Simulation summary

HISS gives the (100) facet of ordered Cs0.6Rb0.4I [C2/m, monoclinic] (thickness t = 15.3 Å) a CBM depth below vacuum of 1.67 eV.
HLE16 gives the (010) surface of SrCuBiS3 [P21/m] (7.9 Å film) a CBM depth below vacuum of 3.84 eV.
HSE06 hybrid DFT predicts that the (001) facet of MgZnSi2O6 [C2/c, monoclinic] (thickness t = 5.0 Å) has a CBM depth below vacuum of 2.49 eV.
vdW-DF gives the (110) facet of ScInZnSe3 [Cmcm, orthorhombic] (thickness t = 7.5 Å) a CBM depth below vacuum of 3.33 eV.
HISS predicts that the (010) facet of Tl2PdClBr3 [Amm2, orthorhombic] (thickness t = 10.1 Å) has a CBM depth below vacuum of 3.46 eV.
GGA-PBEsol predicts that a sheet of ZrTeS4 has a CBM depth below vacuum of 4.79 eV.
HSE03 predicts that the (010) facet of AuAlS2 [P2/c, monoclinic] (thickness t = 7.1 Å) has a CBM depth below vacuum of 3.42 eV.
HISS gives the (010) facet of Ag2SnTe3 [Fdd2, orthorhombic] (thickness t = 6.8 Å) a CBM depth below vacuum of 5.29 eV.
HSEsol gives a two-dimensional (2D) nanosheet of Bi2O2BrI [P4mm, tetragonal] (2-layer slab) (remark: doubtful) a CBM depth below vacuum of 4.98 eV.
HSE06 hybrid DFT gives the (110) facet of AgBSe2 [I-42d, tetragonal] (thickness t = 4.0 Å) a CBM depth below vacuum of 3.39 eV.
r2SCAN meta-GGA predicts that the (100) facet of γ-tellurium dioxide (thickness t = 4.3 Å) has a CBM depth below vacuum of 2.26 eV.
HSE12s predicts that the (001) surface of CaSnF6 [Fm-3m] (4.2 Å film) has a CBM depth below vacuum of 2.89 eV.
r2SCAN meta-GGA gives the (11-20) facet of KLi2AsBr6 [R-3, rhombohedral] (thickness t = 13.4 Å) a CBM depth below vacuum of 3.98 eV.
r²SCAN+D3(BJ) predicts that the (11-20) facet of BaGaGeH [P3m1, trigonal] (thickness t = 4.3 Å) has a CBM depth below vacuum of 2.90 eV.
vdW-DF-C09 predicts that the (110) surface of LiCaCoH6 [F-43m] (4.7 Å film) has a CBM depth below vacuum of 2.23 eV.
TASK gives the (010) surface of MgBi2O4 [C2/m] (8.4 Å film) a CBM depth below vacuum of 1.79 eV.
DFT-LDA predicts that the (11-20) facet of magnesium cyanamide [R-3m, rhombohedral] (thickness t = 4.9 Å) has a CBM depth below vacuum of 2.15 eV.
rVV10 predicts that a two-dimensional (2D) nanosheet of WMoSSe3 [P2/m, monoclinic] (1 layer thick) (remark: doubtful) has a CBM depth below vacuum of 3.88 eV.
rev-vdW-DF2 gives the (001) facet of Y2SnTe4 [C2/m, monoclinic] (thickness t = 20.3 Å) a CBM depth below vacuum of 4.58 eV.
r2SCAN meta-GGA predicts that a thin (100)-oriented layer of barium copper sulfur fluoride (~8 Å thick, outermost F replaced by Br) has a CBM depth below vacuum of 2.98 eV.
r²SCAN+rVV10 gives a two-dimensional (2D) nanosheet of V2CdBr6 a CBM depth below vacuum of 3.18 eV.
r2SCAN meta-GGA gives a neutral S vacancy (next to 1 Mo and 2 Nb) in a sheet of VMoNbS6 (27-atom cell) (remark: doubtful) a CBM depth below vacuum of 6.02 eV.
HSEsol gives Te_Se (site 1 of 2) in a sheet of ZrSe2I2 (on 1 of 12 sublattice sites) (remark: doubtful) a CBM depth below vacuum of 4.29 eV.
BLYP gives the (11-20) facet of K2PbSnAs2 [P3m1, trigonal] (thickness t = 10.5 Å) a CBM depth below vacuum of 2.88 eV.
r2SCAN meta-GGA predicts that the (100) facet of RbAuS2 [P4/mbm, tetragonal] (thickness t = 15.3 Å) has a CBM depth below vacuum of 4.41 eV.
DFT-LDA gives the (100) facet of In5PAs3Sb [Imm2, orthorhombic] (thickness t = 8.7 Å) a CBM depth below vacuum of 4.32 eV.
GGA-PBEsol gives the (11-20) facet of Na2Li2SrP2 [R-3m, rhombohedral] (thickness t = 6.6 Å) a CBM depth below vacuum of 2.85 eV.
BLYP+D3 predicts that the (010) facet of Cd3S2Se [Cc, monoclinic] (thickness t = 10.9 Å) has a CBM depth below vacuum of 4.05 eV.
r2SCAN meta-GGA predicts that a two-dimensional (2D) nanosheet of WMoS2Te2 (remark: doubtful) has a CBM depth below vacuum of 3.33 eV.
r²SCAN+D3(BJ)+SOC gives a two-dimensional (2D) nanosheet of Bi3InSb2Te9 [Cm, monoclinic] (2-layer slab) (remark: doubtful) a CBM depth below vacuum of 4.91 eV.
HSE12s predicts that the (11-20) facet of SrGeTeO6 [P312, trigonal] (thickness t = 7.6 Å) has a CBM depth below vacuum of 4.38 eV.
HISS+SOC gives the (010) facet of Pb3Zn2S2Te3 [Cm, monoclinic] (thickness t = 8.2 Å) a CBM depth below vacuum of 4.07 eV.